First-principles data

With DFT-r2SCAN, we obtain for polar orthorhombic (Pca21) HfO2 with Sr on 6.25% of the cation sites and W on 6.25% of the cation sites (stress-free, one quasi-random Hf28Sr2W2O64 cell) (remark: not checked against measurements) a polycrystalline bulk modulus in the Hill approximation of 187 GPa and a shear modulus (Voigt–Reuss–Hill average) of 101 GPa.

With DFT (LDA), we obtain for Ca/Ta co-substituted Pca2₁ ZrO2 (Ca on 6.25% of cation sites, Ta on 12.5% of cation sites) (fully relaxed, single Zr26Ta4Ca2O64 SQS) (remark: not checked against measurements) a polycrystalline bulk modulus in the Hill approximation of 219 GPa and a shear modulus (Voigt–Reuss–Hill average) of 103 GPa.

Calculations on monoclinic Hf0.5Zr0.5O2 (P21/c) alloyed with Sc and Mo at 12.5% and 6.25% of the metal sites, respectively (fully relaxed, single Hf13Zr13Sc4Mo2O64 SQS) with r2SCAN+rVV10 (remark: not checked against measurements) yield a polycrystalline bulk modulus in the Hill approximation of 165 GPa and a shear modulus (Voigt–Reuss–Hill average) of 93 GPa.

With r2SCAN+rVV10, we obtain for the polar Pca2₁ phase of ZrO2 with 12.5 cat.% Tb and compensating vacancies on 3.12% of O sites (fully relaxed, single Zr28Tb4O62 SQS) (remark: not checked against measurements; a more distorted form of the stress-free polar phase is lower) a polycrystalline bulk modulus in the Hill approximation of 207 GPa and a shear modulus (Voigt–Reuss–Hill average) of 89 GPa.

With r2SCAN+rVV10, we obtain for La/P co-substituted Pca2₁ HfO2 (La on 3.12% of cation sites, P on 3.12% of cation sites) (fully relaxed, single Hf30LaPO64 SQS) (remark: not checked against measurements) a polycrystalline bulk modulus in the Hill approximation of 208 GPa and a shear modulus (Voigt–Reuss–Hill average) of 104 GPa.

With DFT-r2SCAN, we obtain for polar orthorhombic (Pca21) Hf0.5Zr0.5O2 with La on 9.38% of the cation sites and V on 9.38% of the cation sites (stress-free, one quasi-random Hf13Zr13La3V3O64 cell) (remark: not checked against measurements; the polar phase is strongly distorted; uncertain, as one strain is very soft) a polycrystalline bulk modulus in the Hill approximation of 70 GPa and a shear modulus (Voigt–Reuss–Hill average) of 40 GPa.

With r2SCAN+rVV10, we obtain for tetragonal (P42/nmc) HfO2 with N on 1.56% of the anion sites and H on 1.56% of the anion sites (stress-free, Hf32O62NH cell) (remark: not checked against measurements) a polycrystalline bulk modulus in the Hill approximation of 207 GPa and a shear modulus (Voigt–Reuss–Hill average) of 70 GPa.

Calculations on polar orthorhombic (space group No. 29) Hf0.5Zr0.5O2 co-substituted with Gd (6.25% of cation sites) and Ge (3.12% of cation sites) plus compensating O-site vacancies (1.56% of O sites) (fully relaxed, single Zr15Hf14Gd2GeO63 SQS) with r2SCAN+rVV10 (remark: not checked against measurements) yield a polycrystalline bulk modulus in the Hill approximation of 202 GPa and a shear modulus (Voigt–Reuss–Hill average) of 94 GPa.

Calculations on Ba/Nb co-substituted Pca2₁ Hf0.5Zr0.5O2 (Ba on 6.25% of cation sites, Nb on 12.5% of cation sites) (fully relaxed, single Hf13Zr13Nb4Ba2O64 SQS) with DFT-PBEsol (remark: not checked against measurements) yield a polycrystalline bulk modulus in the Hill approximation of 175 GPa and a shear modulus (Voigt–Reuss–Hill average) of 91 GPa.

Calculations on Hf0.5Zr0.5O2 (polar orthorhombic, No. 29) doped with Y on 12.5% of cation sites and F on 6.25% of anion sites (fully relaxed, single Hf14Zr14Y4O60F4 SQS) with r2SCAN+rVV10 (remark: not checked against measurements) yield a polycrystalline bulk modulus in the Hill approximation of 208 GPa and a shear modulus (Voigt–Reuss–Hill average) of 104 GPa.

Calculations on Pca21 ZrO2 with Se replacing 3.12% of the anions (Zr32O62Se2 supercell, zero stress) with DFT-PBEsol (remark: not checked against measurements) yield a polycrystalline bulk modulus in the Hill approximation of 193 GPa and a shear modulus (Voigt–Reuss–Hill average) of 83 GPa.

Calculations on the polar Pca2₁ phase of HfO2 with 18.8 cat.% Eu and compensating vacancies on 4.69% of O sites (fully relaxed, single Hf26Eu6O61 SQS) with DFT-HSE06 (remark: not checked against measurements; the polar phase is strongly distorted; a more distorted form of the stress-free polar phase is lower) yield a polycrystalline bulk modulus in the Hill approximation of 191 GPa and a shear modulus (Voigt–Reuss–Hill average) of 81 GPa.

With DFT-r2SCAN, we obtain for the polar Pca2₁ phase of Hf0.25Zr0.75O2 with 6.25 cat.% Ga and compensating vacancies on 1.56% of O sites (fully relaxed, single Zr23Hf7Ga2O63 SQS) (remark: not checked against measurements) a polycrystalline bulk modulus in the Hill approximation of 193 GPa and a shear modulus (Voigt–Reuss–Hill average) of 89 GPa.

Calculations on polar orthorhombic (Pca21) Hf0.5Zr0.5O2 with Pr on 6.25% of the cation sites and compensating vacancies on 1.56% of the O sites (stress-free, one quasi-random Hf15Zr15Pr2O63 cell) with DFT (LDA) (remark: not checked against measurements) yield a polycrystalline bulk modulus in the Hill approximation of 216 GPa and a shear modulus (Voigt–Reuss–Hill average) of 103 GPa.

With r2SCAN+rVV10, we obtain for P21/c Hf0.5Zr0.5O2 co-doped with 6.25% Sc on the cation sublattice and 3.12% H on the anion sublattice (fully relaxed, single Hf15Zr15Sc2O62H2 SQS) (remark: not checked against measurements) a polycrystalline bulk modulus in the Hill approximation of 194 GPa and a shear modulus (Voigt–Reuss–Hill average) of 96 GPa.

With DFT-r2SCAN, we obtain for HfO2 (polar orthorhombic, No. 29) doped with Gd on 12.5% of cation sites and F on 6.25% of anion sites (fully relaxed, single Hf28Gd4O60F4 SQS) (remark: not checked against measurements) a polycrystalline bulk modulus in the Hill approximation of 212 GPa and a shear modulus (Voigt–Reuss–Hill average) of 104 GPa.